Simulation summary

Calculations on 4H-SiC(0001) with a ScRe₂ overlayer with r2SCAN with HSE06 band edges (remark: this method failed its lab check) yield an n-SBH of 0.86 eV and a p-SBH of 2.28 eV. With r2SCAN+rVV10 with HSE06 band edges, we obtain for orthorhombic BaAu₂P₄(011) with an orthorhombic ZrTe₅(010) overlayer (remark: this method failed a lab check: a barrier's change between two metals on one substrate) an n-SBH of 0.66 eV and a p-SBH of 0.10 eV. With r2SCAN with HSE06 band edges, we obtain for 3C-SiC(100) with a HfGa₃ overlayer (remark: this method failed its lab check) an n-SBH of 0.49 eV and a p-SBH of 1.73 eV. With r2SCAN with HSE06 band edges, we obtain for CdZnTe₂(001) with an Y₅Ge₃ overlayer (remark: this method failed its lab check) an n-SBH of 0.21 eV and a p-SBH of 1.26 eV.